Computed values

We ran DFT-HSE06 on an N dangling bond (backed by two Si) with added H near the interface of SiO2 on Si3N4 (model 2) (2.9 Å into the amorphous Si3N4 from interface 2) (remark: one site in one model; shallow levels aren't counted; a lower structure may be missing) and found that its stable charge across the gap of amorphous Si3N4 is 0.00 e.